- SnF4(001) surface, ligand transfer F* + Hacac → acac* + HF, which hands acac to a top Sn atom (originally bonded to 6 F), 1.65 nm² surface cell: r2SCAN+rVV10 (remark: not checked against measurements) E_ads before reaction (negative = bound) -1.55 eV, ΔE (separated reactants → separated products) -0.60 eV
- NH2/NH-terminated β-Si3N4(0001) (6.0 NH2 nm⁻², 6.0 NH nm⁻²), reaction Ni(CO)4 → Ni(CO)3* + CO (neutral ligand's displacement), 1.50 nm² surface cell: RPBE//r2SCAN+rVV10 (remark: not checked against measurements) E_ads before reaction (negative = bound) 0.23 eV, energy of the separated products relative to the separated reactants 1.08 eV, reaction energy at the most stable site found, from separated reactants to separated products 0.80 eV, pre-desorption reaction energy, from separated reactants to adsorbed products 1.14 eV, energy needed to release the adsorbed product into the gas phase -0.06 eV
- (2×1)-reconstructed Si(100) surface with each dimer atom capped by a single Br, etch step (*Si)2(*SiBr)SiBr + F2(g) → (*Si)2SiBrF + *SiBrF (F2 breaking the Si-Si dimer bond), 1.18 nm² surface cell: RPBE//r2SCAN+rVV10 (remark: not checked against measurements) adsorption energy E_ads before reaction (negative = exothermic) 0.00 eV, energy of reaction (infinitely separated reactants to product) -5.01 eV, product energy relative to the separated reactants at the best site found -5.02 eV
- hydroxylated α-Al2O3(0001), with 15.3 bridging OH per nm², reaction O-H* + Ti(C5Me5)(OMe)3 → O-Ti(C5Me5)(OMe)2* + MeOH (first ligand exchange), 1.37 nm² cell: r2SCAN+rVV10 (remark: not checked against measurements) adsorption energy E_ads of the reactant (negative = exothermic) -1.12 eV, reaction energy from separated reactants to separated products at the most favorable site found -0.14 eV